Computed values

* CdMg$_{2}$Se$_{3}$ (space group Cc, #9): r2SCAN+rVV10 electrons' distance to the next band at their edge 1.48 eV, holes' least distance to the next band, among the states near their edge 0.00 eV, hole mass in the lightest direction 0.77 mₑ, hole mass in the heaviest direction 1.79 mₑ, distance from the holes' edge to the other spin's 0.00 eV, holes' distance to the next band at their edge 0.01 eV
* AlGaCu$_{2}$Se$_{2}$S$_{2}$ (space group C2, #5): r2SCAN electrons' distance to the next band at their edge 0.95 eV, holes' least distance to the next band, among the states near their edge 0.03 eV, hole mass in the lightest direction 0.85 mₑ, hole mass in the heaviest direction 1.30 mₑ, distance from the holes' edge to the other spin's 0.00 eV, holes' distance to the next band at their edge 0.08 eV
* CoCu$_{2}$Sr$_{2}$O$_{2}$S$_{2}$ (space group I4/mmm, #139): r2SCAN+rVV10 electrons' distance to the next band at their edge 0.13 eV, holes' least distance to the next band, among the states near their edge 0.00 eV, hole mass in the lightest direction 1.56 mₑ, distance from the holes' edge to the other spin's 0.00 eV, holes' distance to the next band at their edge 0.24 eV
* PbCa$_{2}$Si$_{3}$O$_{9}$ (space group P$\bar{1}$, #2): r2SCAN+rVV10 electrons' distance to the next band at their edge 0.62 eV, holes' least distance to the next band, among the states near their edge 0.02 eV, hole mass in the lightest direction 2.77 mₑ, hole mass in the heaviest direction 14.13 mₑ, distance from the holes' edge to the other spin's 0.00 eV, holes' distance to the next band at their edge 0.10 eV
* delta-SrSiO$_{3}$: r2SCAN+rVV10 electrons' distance to the next band at their edge 1.40 eV, holes' least distance to the next band, among the states near their edge 0.11 eV, hole mass in the lightest direction 1.21 mₑ, distance from the holes' edge to the other spin's 0.00 eV, holes' distance to the next band at their edge 0.32 eV
* wurtzite LiCl: r2SCAN+rVV10 electrons' distance to the next band at their edge 2.32 eV, holes' least distance to the next band, among the states near their edge 0.01 eV, hole mass in the lightest direction 1.06 mₑ, hole mass in the heaviest direction 4.29 mₑ, distance from the holes' edge to the other spin's 0.00 eV, holes' distance to the next band at their edge 0.09 eV
* TiGeO$_{3}$ (space group R$\bar{3}$, #148): r2SCAN electrons' distance to the next band at their edge 0.44 eV, holes' least distance to the next band, among the states near their edge 2.01 eV, hole mass in the lightest direction 0.53 mₑ, hole mass in the heaviest direction 0.91 mₑ, distance from the holes' edge to the other spin's 0.00 eV, holes' distance to the next band at their edge 2.28 eV
* NbCuO$_{3}$ (space group C2/m, #12): r2SCAN electrons' distance to the next band at their edge 0.68 eV, holes' least distance to the next band, among the states near their edge 0.00 eV, hole mass in the lightest direction 10.22 mₑ, hole mass in the heaviest direction 23.19 mₑ, distance from the holes' edge to the other spin's 0.00 eV, holes' distance to the next band at their edge 0.29 eV
* ZnAg$_{2}$SiO$_{4}$ (space group Pc, #7): r2SCAN electrons' distance to the next band at their edge 3.45 eV, holes' least distance to the next band, among the states near their edge 0.00 eV, hole mass in the lightest direction 2.36 mₑ, hole mass in the heaviest direction 12.6 mₑ, distance from the holes' edge to the other spin's 0.00 eV, holes' distance to the next band at their edge 0.05 eV
* Zn$_{2}$CdMgS$_{4}$ (space group I$\bar{4}$2m, #121): r2SCAN+rVV10 electrons' distance to the next band at their edge 1.22 eV, holes' least distance to the next band, among the states near their edge 0.00 eV, hole mass in the lightest direction 0.96 mₑ, hole mass in the heaviest direction 1.03 mₑ, distance from the holes' edge to the other spin's 0.00 eV, holes' distance to the next band at their edge 0.00 eV
* TiNa$_{2}$P$_{2}$ (space group Ibam, #72): r2SCAN electrons' distance to the next band at their edge 0.18 eV, holes' least distance to the next band, among the states near their edge 0.77 eV, hole mass in the lightest direction 0.32 mₑ, hole mass in the heaviest direction 9.12 mₑ, distance from the holes' edge to the other spin's 0.00 eV, holes' distance to the next band at their edge 1.06 eV
* gamma-PbGe$_{4}$O$_{9}$: r2SCAN electrons' distance to the next band at their edge 1.55 eV, holes' least distance to the next band, among the states near their edge 0.12 eV, hole mass in the lightest direction 2.14 mₑ, hole mass in the heaviest direction 16.24 mₑ, distance from the holes' edge to the other spin's 0.00 eV, holes' distance to the next band at their edge 0.34 eV
* CuNdS$_{2}$ (space group P2$_{1}$/c, #14): r2SCAN electrons' distance to the next band at their edge 1.36 eV, holes' least distance to the next band, among the states near their edge 0.00 eV, hole mass in the lightest direction 0.36 mₑ, hole mass in the heaviest direction 1.64 mₑ, distance from the holes' edge to the other spin's 0.00 eV, holes' distance to the next band at their edge 0.07 eV
* SnLa$_{2}$CaO$_{6}$ (space group R$\bar{3}$, #148): r2SCAN electrons' distance to the next band at their edge 0.12 eV, holes' least distance to the next band, among the states near their edge 0.29 eV, hole mass in the lightest direction 1.29 mₑ, hole mass in the heaviest direction 2.11 mₑ, distance from the holes' edge to the other spin's 0.00 eV, holes' distance to the next band at their edge 0.43 eV
* ordered Mg$_{0.5}$Cd$_{0.5}$Te (space group P$\bar{4}$m2, #115): r2SCAN electrons' distance to the next band at their edge 1.12 eV, holes' least distance to the next band, among the states near their edge 0.00 eV, hole mass in the lightest direction 0.77 mₑ, hole mass in the heaviest direction 0.81 mₑ, distance from the holes' edge to the other spin's 0.00 eV, holes' distance to the next band at their edge 0.00 eV
* ilmenite TiCdO$_{3}$ (space group R$\bar{3}$, #148): r2SCAN electrons' distance to the next band at their edge 0.61 eV, holes' least distance to the next band, among the states near their edge 0.00 eV, hole mass in the lightest direction 1.90 mₑ, hole mass in the heaviest direction 2.50 mₑ, distance from the holes' edge to the other spin's 0.00 eV, holes' distance to the next band at their edge 0.44 eV
* Ba$_{2}$SbH (space group R$\bar{3}$m, #166): r2SCAN+rVV10 electrons' distance to the next band at their edge 1.39 eV, holes' least distance to the next band, among the states near their edge 0.25 eV, hole mass in the lightest direction 0.32 mₑ, hole mass in the heaviest direction 0.33 mₑ, distance from the holes' edge to the other spin's 0.00 eV, holes' distance to the next band at their edge 0.35 eV
* cubic ZrBaO$_{3}$: r2SCAN+rVV10 electrons' distance to the next band at their edge 0.00 eV, holes' least distance to the next band, among the states near their edge 0.00 eV, hole mass in the lightest direction 2.00 mₑ, hole mass in the heaviest direction 2.00 mₑ, distance from the holes' edge to the other spin's 0.00 eV, holes' distance to the next band at their edge 0.00 eV
* ScO$_{2}$ (space group C2/m, #12): r2SCAN+rVV10 electrons' distance to the next band at their edge 0.55 eV, holes' least distance to the next band, among the states near their edge 0.00 eV, hole mass in the lightest direction 1.40 mₑ, hole mass in the heaviest direction 10.26 mₑ, distance from the holes' edge to the other spin's 0.00 eV, holes' distance to the next band at their edge 0.05 eV
* RuGdCa$_{2}$O$_{6}$ (space group C2/m, #12): r2SCAN+rVV10 electrons' distance to the next band at their edge 0.41 eV, holes' least distance to the next band, among the states near their edge 0.04 eV, hole mass in the lightest direction 2.75 mₑ, hole mass in the heaviest direction 5.25 mₑ, distance from the holes' edge to the other spin's 0.00 eV, holes' distance to the next band at their edge 0.18 eV
* GaZnAgTe$_{3}$ (space group I$\bar{4}$2d, #122): r2SCAN+rVV10 electrons' distance to the next band at their edge 0.94 eV, holes' least distance to the next band, among the states near their edge 0.00 eV, hole mass in the lightest direction 0.52 mₑ, hole mass in the heaviest direction 0.53 mₑ, distance from the holes' edge to the other spin's 0.00 eV, holes' distance to the next band at their edge 0.07 eV
* KLaW2O8 (space group C2/m): r2SCAN+rVV10 electrons' distance to the next band at their edge 0.18 eV, holes' least distance to the next band, among the states near their edge 0.05 eV, hole mass in the lightest direction 2.73 mₑ, hole mass in the heaviest direction 31.81 mₑ, distance from the holes' edge to the other spin's 0.00 eV, holes' distance to the next band at their edge 0.21 eV
* Ti$_{2}$Sc$_{2}$O$_{7}$ (space group I$\bar{4}$, #82): r2SCAN+rVV10 electrons' distance to the next band at their edge 0.20 eV, holes' least distance to the next band, among the states near their edge 0.17 eV, hole mass in the lightest direction 1.20 mₑ, hole mass in the heaviest direction 1.75 mₑ, distance from the holes' edge to the other spin's 0.00 eV, holes' distance to the next band at their edge 0.26 eV
* W$_{2}$BiAgO$_{8}$ (space group C2/m, #12): r2SCAN+rVV10 electrons' distance to the next band at their edge 0.17 eV, holes' least distance to the next band, among the states near their edge 0.02 eV, hole mass in the lightest direction 2.95 mₑ, hole mass in the heaviest direction 7.25 mₑ, distance from the holes' edge to the other spin's 0.00 eV, holes' distance to the next band at their edge 0.26 eV